At the DD-PBE0 on HSE06 geometries level, N on O's site next to Sr on Hf's site in HfZrO4 (Pc) (polar orthorhombic phase, Hf and Zr in alternate (001) planes, charge +2, spin 1/2, on the O site with 2 Hf and 1 Zr at a mean 2.11 Å, about C1 symmetry, nucleus: Sr with 7 O at 2.26 to 2.79 Å and 1 N at 2.53 Å, part of the defect, 2.53 Å from the atom with the most spin) shows a nuclear quadrupole coupling constant of ⁸⁷Sr of 79.4 MHz and a spin-up minus spin-down electron count in the atom's Voronoi cell of 0.004 electrons.
According to r2SCAN on HSE06 geometries, Rh on Ti's site in tetragonal SrTiO3 (I4/mcm) (charge +1, spin 1, about C1 symmetry, nucleus: Sr with 12 O at 2.66 to 2.86 Å, 3.38 Å from the atom with the most spin) (remark: some of the distortion may be the host's own) has a nuclear quadrupole coupling constant of ⁸⁷Sr of 6.51 MHz and a spin-up minus spin-down electron count in the atom's Voronoi cell of 0.002 electrons.
According to r2SCAN on HSE06 geometries, N on O's site next to Sr on Hf's site in monoclinic HfO2 (P21/c) (charge +2, spin 1/2, on the O site with 3 Hf at a mean 2.08 Å, about C1 symmetry, nucleus: Sr with 7 O at 2.27 to 3.03 Å and 1 N at 2.99 Å, part of the defect, 2.99 Å from the atom with the most spin) has a nuclear quadrupole coupling constant of ⁸⁷Sr of 137 MHz and a spin-up minus spin-down electron count in the atom's Voronoi cell of 0.001 electrons.